| formula | symmetry | case | method | κL along the highest-κ direction at 300 K (r2SCAN, BTE) [W m⁻¹ K⁻¹] | lattice contribution to the thermal conductivity at 300 K (directional average, single isotope per element, r2SCAN + BTE) [W m⁻¹ K⁻¹] | 4-phonon to total scattering rate ratio for heat-carrying modes (phonon BTE, r2SCAN, 300 K) [%] | Λ50 at 300 K (phonon BTE, r2SCAN) [nm] | lattice contribution to the thermal conductivity along a at 300 K (Boltzmann transport, r2SCAN functional) [W m⁻¹ K⁻¹] | κ_lat,b (300 K, BTE, r2SCAN) [W m⁻¹ K⁻¹] |
|---|---|---|---|---|---|---|---|---|---|
| rhombohedral CdGe₄Si₄S | R3m, rhombohedral | temperature: 300 | DFT-r2SCAN | 23.11 | 21.10 | 12.3 | 72.5 | 23.11 | 23.11 |